First-principles data

With r²SCAN, we obtain for Ga-site Fe (Fe_Ga) (site 4 of 4) in InGa₄Al₃As₈ (Pm) (on 1 of 16 sublattice sites) a lattice constant a of 7.011 Å, a lattice constant b of 4.047 Å, a lattice constant c of 13.43 Å, a mean distance from the doped site to its 4 nearest neighbours of 2.451 Å and a change in volume per atom of -0.044 %.